Calculated properties

Crystal & Space group & Functional & Formation energy from the elements [eV atom⁻¹] \\
\hline
tungsten molybdenum silicide WMoSi4 & P4/mmm & r²SCAN & -0.39 \\